Simulation summary

trigonal CsNaSeF6 (P312, trigonal), +2% biaxial strain in the (0001) plane by PBEsol => static dielectric constant ε<sub>0</sub> 9
K2AlGaTe4 (I-42m) by PBEsol (remark: doubtful) => static dielectric constant ε<sub>0</sub> 11
BeZn<sub>3</sub>Te<sub>4</sub> (I-42m, #121) by r²SCAN => static dielectric constant ε<sub>0</sub> 10
ordered Cs<sub>1.5</sub>Rb<sub>0.5</sub>Te (P-4m2, #115) by PBEsol => static dielectric constant ε<sub>0</sub> 6